According to learned potential, on a structure that it relaxed and DFT didn't, the tetragonal La3V2N6 (001) surface (I4/mmm) (slab: large) has an adsorption energy of O by a learned potential, on a structure that it relaxed and DFT didn't of 0.223 eV.
According to HSE06, rhombohedral RbLaO2 (R-3m) has a calculated least direct gap of 4.86 eV.
According to r2SCAN+rVV10, BaMg2Sb2 (P-3m1) has a bulk modulus of 41 GPa.
According to the study of adsorption in the RPA (on RPBE's orbitals and structures), the (001) surface of Pd4Cu (I4/mmm) has an energy of CO on one atom less that at its best other site, in the RPA of 0.27 eV and an energy of H on one atom less that at its best other site, in the RPA of 0.53 eV.
According to r2SCAN+rVV10, rhombohedral RbYSe2 (R-3m) has a formation energy of -2.0 eV/atom.
According to r2SCAN, trigonal NbRu15B24 (P3m1) has a formation energy of -0.3 eV/atom.
At the HSE06 level, double perovskite Cs2NaScCl6 (Fm-3m) shows a calculated band gap of 5.5 eV.
According to r2SCAN, cubic Hf7TaC8 (Fm-3m) has a net magnetic moment of 0.0 μB/atom.